Computed values

Pd3AuSn2 (P-3m1, no. 164), [1-100] axis strained uniaxially by -1%; PW91; volume 18.1 Å³/atom
Ag3PSe3 (R3c); PBE; formation energy per atom -0.06 eV atom⁻¹